When a substitutional Au impurity at the Cu site (site 4 of 5) in orthorhombic Pt3AgCu8 [Pmmm, #47] (substituted fraction x = 1/32) is calculated with DFT (PBEsol), the electronic density of states near the Fermi level (within about 0.4 eV) is 0.464 states/eV per atom.
We ran HSE06 hybrid DFT on Sn4Ge6S2Te7Se [Pm] and found that its median optical transition energy E_med is 1.851 eV.
When oP10-iron tetraboride is calculated with r2SCAN meta-GGA, the Debye temperature ΘD from the average sound velocity is 1146 K.
When a neutral In vacancy (site 1 of 2) in ScIn4GaN6 [P3] (36-atom cell, from the pure elements) is calculated with r2SCAN meta-GGA, the formation enthalpy is 6.4 eV.
When a substitutional Fe impurity at the Ga site (site 2 of 3) in monoclinic In3Ga3AlAs7 [Cm, #8] (substituted fraction x = 1/9) is calculated with r²SCAN+rVV10, the total spin magnetic moment of the cell is 5 Bohr magnetons and the largest local magnetic moment (spin contribution) is 3.587 Bohr magnetons.
We ran MACE-MPA-0 (machine-learned potential) on a monoclinic Ir3Zn7(100) slab [C2/m, #12] (6.7 Å thick layer) and found that its surface energy per unit area is 1.5 J m⁻².
When a tetragonal Ti3NbFe2(110) slab [P4/mmm, #123] (4.1 Å thick layer) is calculated with DFT (PBEsol), the surface energy per unit area is 2.3 J m⁻².
When orthorhombic BaSrZr2O6 [Imm2, #44] is calculated with DFT (PBEsol), the cell volume per atom is 14 A^3/atom.
We ran DFT (PBEsol) on hexagonal YbCu2 [P63/mmc, #194] (remark: doubtful: the average over energy may be far from the value at the Fermi level itself, and can even change the other way) and found that its electronic density of states near the Fermi level (within about 0.4 eV) is 2.772 states/eV per atom.
When hexagonal cesium magnesium iodide [P63/mmc, #194] is calculated with HSE06 hybrid DFT, the calculated lowest direct bandgap is 4.280 eV. In experiments on it, the band gap is 4.8 eV (CsNiCl3 type, approximate value).
When a substitutional Nb impurity at the Ti site in orthorhombic TiPtSi [Pnma, #62] (substituted fraction x = 1/8) is calculated with PET-MAD-S 1.6 (machine-learned potential), the ΔE_sub is 0.6 eV.
When a (100) film of RuRh8 (about 8 Å thick ({110} on the underlying cubic axes)) is calculated with HSE06 hybrid DFT, the calculated energy band gap is 0.0 eV.